DFT results

With RPBE on r2SCAN+rVV10 geometries, we obtain for a shorted capacitor of tetragonal (P4mm) PbZr0.5Ti0.5O3 (001) between Rh(001) electrodes (16 cation planes thick, ending in (Zr,Ti)O2 below and PbO above, ordered alloy, fcc Rh strained to fit the film, single domain, polarized toward the top interface) (remark: not checked against measurements; the electrode is strained by up to 6.0%) an out-of-plane electric field in the film (negative if it opposes the polarization) of -0.8 MV/cm.

With PBEsol on r2SCAN+rVV10 geometries, we obtain for a ferroelectric o-phase (Pca21) Hf₀.₅Zr₀.₅O₂ (001) layer between two grounded O-terminated RuO₂ (100) contacts (8 cation planes thick, ordered alloy, rutile RuO2 strained to fit the film, abrupt single-domain model, polarization counted from cubic fluorite, with 1/2 N added for each outermost cation at its top interface, polarized toward the top interface) (remark: not checked against measurements; sensitive to spin) an out-of-plane electric field in the film (negative if it opposes the polarization) of -1.7 MV/cm.

Calculations on the Hf(0001)/w-Al₀.₇₅Y₀.₂₅N(0001)/Hf(0001) junction in short circuit (film thickness 8 cation layers, ordered zigzag chains of the minor cation, hcp Hf constrained to the film's in-plane lattice, one domain) with TASK on r2SCAN+rVV10 geometries (remark: not checked against measurements; the electrode is strained by up to 5.0%; an interface reacted) yield an out-of-plane electric field in the film (negative if it opposes the polarization) of 2.9 MV/cm.

With PBEsol in Quantum ESPRESSO on r2SCAN+rVV10 geometries, we obtain for a shorted capacitor of tetragonal (P4mm) BaTiO3 (001) between Ag(001) electrodes (17 cation planes thick, ending in TiO2, fcc Ag strained to fit the film, abrupt single-domain model) (remark: not checked against measurements; sensitive to the k-mesh; sensitive to spin; carriers spilled into the film in r2SCAN+rVV10, so barriers and fields reflect a pinned band edge, not the interface) an out-of-plane electric field in the film (negative if it opposes the polarization) of -0.3 MV/cm.

Calculations on the short-circuited W(110)/Pca2_1-HfO₂(001)/W(110) heterostructure (8 cation planes thick, bcc W strained to fit the film, abrupt single-domain model, polarization counted from cubic fluorite, with 1 O removed for each outermost cation at its top interface, polarized away from the top interface) with LDA on r2SCAN+rVV10 geometries (remark: not checked against measurements) yield an out-of-plane electric field in the film (negative if it opposes the polarization) of 3.5 MV/cm.

Calculations on a zero-bias junction of w-Al₀.₆₇Sc₀.₃₃N(0001) with Ti-terminated TiN(111) on both sides (8 cation planes thick, ordered alloy with zigzag chains of the rarer cation, rock-salt TiN strained to fit the film, single domain, with Si in place of all the outermost cations at its top interface, polarized toward the top interface) with TASK on r2SCAN+rVV10 geometries (remark: not checked against measurements; the electrode is strained by up to 5.6%) yield an out-of-plane electric field in the film (negative if it opposes the polarization) of 8.3 MV/cm.

Calculations on the short-circuited Mo(110)/Pca2_1-Hf₀.₅Zr₀.₅O₂(001)/Mo(110) heterostructure (8 cation planes thick, ordered alloy, bcc Mo strained to fit the film, abrupt single-domain model, polarization counted from cubic fluorite, with W in place of all the outermost cations and 1 O added for each outermost cation at its top interface, polarized toward the top interface) with r2SCAN+rVV10 (remark: not checked against measurements) yield an out-of-plane electric field in the film (negative if it opposes the polarization) of -0.1 MV/cm.

With RPBE on r2SCAN+rVV10 geometries, we obtain for the short-circuited W(110)/Pca2_1-Hf₀.₅Zr₀.₅O₂(001)/W(110) heterostructure (8 cation planes thick, ordered alloy, bcc W strained to fit the film, abrupt single-domain model, polarization counted from cubic fluorite, with Sr in place of all the outermost cations and 1 O removed for each outermost cation at its top interface, polarized toward the top interface) (remark: not checked against measurements; the film became distorted at an interface) an out-of-plane electric field in the film (negative if it opposes the polarization) of 4.1 MV/cm.

With RPBE on r2SCAN+rVV10 geometries, we obtain for a ferroelectric o-phase (Pca21) HfO₂ (001) layer between two grounded Ti-terminated TiN (111) contacts (8 cation planes thick, rock-salt TiN strained to fit the film, abrupt single-domain model, polarization counted from cubic fluorite, with 1 O removed for each outermost cation at its top interface, polarized away from the top interface) (remark: not checked against measurements) an out-of-plane electric field in the film (negative if it opposes the polarization) of -0.1 MV/cm.

With RPBE on r2SCAN+rVV10 geometries, we obtain for a metal-ferroelectric-metal stack of (001)-oriented P4mm PbZr₀.₅Ti₀.₅O₃ and Cr(001) electrodes at zero bias (16 cation planes thick, ending in (Zr,Ti)O2 below and PbO above, ordered alloy, bcc Cr strained to fit the film, abrupt single-domain model, polarized away from the top interface) (remark: not checked against measurements; sensitive to spin; carriers spilled into the film in r2SCAN+rVV10, so barriers and fields reflect a pinned band edge, not the interface) an out-of-plane electric field in the film (negative if it opposes the polarization) of -0.7 MV/cm.

Calculations on a shorted capacitor of wurtzite Al0.86Sc0.14N (0001) between V-ended VN(111) electrodes (8 cation planes thick, ordered alloy with zigzag chains of the rarer cation, rock-salt VN strained to fit the film, abrupt single-domain model) with RPBE on r2SCAN+rVV10 geometries (remark: not checked against measurements) yield an out-of-plane electric field in the film (negative if it opposes the polarization) of 5.0 MV/cm.

Calculations on the Mo(110)/w-Al₀.₆₇Sc₀.₃₃N(0001)/Mo(110) capacitor in short circuit (8 cation planes thick, ordered alloy with zigzag chains of the rarer cation, bcc Mo strained to fit the film, abrupt single-domain model, with 1 N removed and 1 O added for each outermost cation at its top interface, polarized toward the top interface) with r2SCAN+rVV10 (remark: not checked against measurements) yield an out-of-plane electric field in the film (negative if it opposes the polarization) of 0.1 MV/cm.

With LDA on r2SCAN+rVV10 geometries, we obtain for the short-circuited Au(111)/Pca2_1-HfO₂(001)/Au(111) heterostructure (8 cation monolayers, single-domain state, abrupt contacts to face-centred cubic Au strained onto the film, P defined relative to centrosymmetric cubic fluorite) (remark: not checked against measurements; an electrode reconstructed) an out-of-plane electric field in the film (negative if it opposes the polarization) of 0.6 MV/cm.